formula	symmetry	system	functional	remark	result
Hg3STe2	No. 44	-	DFT (LDA)	-	formation energy per atom -0.2 eV/atom
ordered PtS0.75Se1.25	No. 8	freestanding sheet, 1 layer	r2SCAN+D3(BJ)	doubtful	E_vac − E_VBM 5.8 eV
Mg2ScZn (100) surface	No. 139	4.5 Å film	r2SCAN+D3(BJ)	doubtful: it includes the strain energy of another functional's geometry	surface energy γ 1.2 J m-2
B19 IrW	No. 51	-	vdW-DF3-opt1	-	electronic density of states near the Fermi level (within about 0.2 eV) 0.622 states/eV per atom; ⟨v_F⟩ 5.862 10⁵ m/s
CdCo2F6 (10-10) surface	No. 162	4.5 Å film	HSEsol	-	theoretical energy gap 4.0 eV
Co4GeNiRu3Si3	No. 6	-	DFT (r2SCAN)	-	electronic density of states near the Fermi level (within about 0.4 eV) 0.744 states/eV per atom
SrGeF6	Fm-3m	(110) surface, 5.9 Å film	HISS	doubtful: it includes the strain energy of another functional's geometry	surface energy γ 0.5 J m-2
MoSe6SnW	No. 8	-	rev-vdW-DF2	-	electronic density of states near the Fermi level (within about 0.4 eV) 0.350 states/eV per atom